When monoclinic K3Cd2SbO6 (C2/m, no. 12) is calculated with r2SCAN meta-GGA, the cell volume per atom is 14.7 Å³/atom. When monoclinic HfZrNiP (P21/m, no. 11) is calculated with r2SCAN meta-GGA, the cell volume per atom is 16.4 Å³/atom. When monoclinic KPbHgCl5 (C2/c, no. 15) is calculated with r2SCAN+rVV10, the cell volume per atom is 31.7 Å³/atom. When K2ThW3O12 (R-3m) is calculated with r2SCAN meta-GGA, the cell volume per atom is 16.6 Å³/atom. We ran r2SCAN+rVV10 on monoclinic Cs3CrS4 (Cm, no. 8) and found that its cell volume per atom is 32.2 Å³/atom. When monoclinic Ba8AgZn2 (C2/m, no. 12) is calculated with r2SCAN meta-GGA, the cell volume per atom is 44.9 Å³/atom. We ran r2SCAN meta-GGA on monoclinic ordered Zr0.5Ti1.5Rh3 (P21/m, no. 11) and found that its cell volume per atom is 15.0 Å³/atom. We ran r2SCAN meta-GGA on Y2Pt3AgGe4 (P-4m2) and found that its cell volume per atom is 18.7 Å³/atom. When monoclinic BiGaSe3 (P21/m, no. 11) is calculated with r2SCAN+rVV10, the cell volume per atom is 29.9 Å³/atom. We ran r2SCAN meta-GGA on ScAu8Al2 (C2/m) and found that its cell volume per atom is 17.1 Å³/atom. When orthorhombic SrLa2Pd (Cmcm, no. 63) is calculated with r2SCAN meta-GGA, the cell volume per atom is 35.1 Å³/atom. We ran r2SCAN meta-GGA on monoclinic K2NaRuF6 (P21/c, no. 14) and found that its cell volume per atom is 14.6 Å³/atom.